First-principles data

As1 O8 V1 Y2 [I-4m2]; WC; mean atomic volume 13.2 Å3/atom
Mo1 Se8 Ta1 W2 [Pmm2]; rev-vdW-DF2; formation energy -0.64 eV atom⁻¹
Ir1 P1 Zr1(100) surface [Pnma], slab thickness = 13.0 Å; HISS (remark: doubtful: it includes the strain energy of another functional's geometry); surface energy 2.69 J m⁻²
K1 Se2 Tl1 [I4/mcm]; HSE06; computed largest spacing between adjacent energy levels near the Fermi level 1.970 eV; computed highest occupied to lowest unoccupied eigenvalue gap 1.970 eV
Au3 Mg5 [P63/mcm]; rev-vdW-DF2 (remark: doubtful); D(E) averaged from about 0.4 eV below to about 0.4 eV above EF 0.328 states/eV per atom
ordered Ba0.75Sr0.25Ir [Pm]; r²SCAN; D(E) averaged from about 0.4 eV below to about 0.4 eV above EF 0.510 states/eV per atom; mixing enthalpy with respect to Pnma BaIr and Pnma SrIr 3.972 meV per atom
C1 Si1(010) surface [Amm2], slab thickness = 9.4 Å; PBEsol+D3 (remark: doubtful: it includes the strain energy of another functional's geometry); surface energy 2.73 J m⁻² [expt.: C1 Si1 (phase not stated): mean surface energy 2.8 J/m² (ceramic)]
chalcopyrite CuBSe2 [I-42d], bismuth-on-selenium substitution, 12.5% Bi-doped; PBEsol; computed largest spacing between adjacent energy levels near the Fermi level 0.809 eV; computed highest occupied to lowest unoccupied eigenvalue gap 0.000 eV
Sc3In2Te6 [C2/m], (110) surface, 5.9 Å film; HSE06; vacuum work function 4.85 eV
Ir4 Pt1 V5(101) surface [P4/mmm], slab thickness = 10.7 Å; vdW-DF3-opt1; vacuum work function 4.58 eV
Ge2 Sc2 Se5 [Cm]; HSE06; mean atomic volume 23.8 Å3/atom
C1 Hf2 Mo4 N5 [C2], neutral antisite molybdenum on the hafnium sublattice, 36-atom simulation cell; HISS; D(E) averaged from about 0.4 eV below to about 0.4 eV above EF 0.255 states/eV per atom
Al2 Cu4 Ni1 [R3m]; EAM (force field) (remark: without LO-TO splitting); highest optical phonon frequency at Γ 278 cm-1
Hf1 S7 Sn3 Te1 [P3m1], scandium-on-hafnium substitution, 1 out of 4; r2SCAN+D3(BJ); D(E) averaged from about 0.4 eV below to about 0.4 eV above EF 0.174 states/eV per atom
LuY2Co9 [R-3m]; N12; magnetic moment 0.79 μ_B/atom
Au3 Sb2(010) surface [Pbam], slab thickness = 16.8 Å; HISS+SOC; vacuum work function 4.79 eV
Cd3 In2 Mn1 Rh6 [Cmmm]; PBEsol; D(E) averaged from about 0.4 eV below to about 0.4 eV above EF 0.603 states/eV per atom; spin polarization near the Fermi level 22.68 %; max. atomic spin moment ms 3.668 μ_B; mixing enthalpy with respect to Cmmm MnRh6In5 and Cmmm MnRh6Cd5 -14.38 meV per atom
ZnC4H2O4 [C2/c], silicon-on-carbon substitution (next to 1 H), 1 out of 16; HSE06; computed largest spacing between adjacent energy levels near the Fermi level 3.155 eV; computed highest occupied to lowest unoccupied eigenvalue gap 3.155 eV
O6 Sc1 Ta1 Zr1(100) surface [P42nm], slab thickness = 4.8 Å; WC (remark: doubtful: it includes the strain energy of another functional's geometry); surface energy 1.21 J m⁻²
Sr2Rh3CuGa4 [P-4m2]; r²SCAN; unit cell dimension a 4.299 angstrom; lattice constant c 10.24 angstrom
C1 Ge2 La2 Mn2(010) surface [C2/m], slab thickness = 6.1 Å; HISS; D(E) averaged from about 0.2 eV below to about 0.2 eV above EF 0.248 states/eV per atom; spin polarization near the Fermi level 28.70 %; max. atomic spin moment ms 3.413 μ_B
Cd1 Hg3 Te5 Zn1(100) surface [Imm2], slab thickness = 4.5 Å; HSE06; VBM depth below vacuum 5.50 eV
Cu2 Rh1 Sc3 [P-3m1]; r²SCAN; formation energy -0.55 eV atom⁻¹
C1 Ge1 Si2(010) surface [Cm], slab thickness = 5.0 Å; r²SCAN; vacuum work function 4.54 eV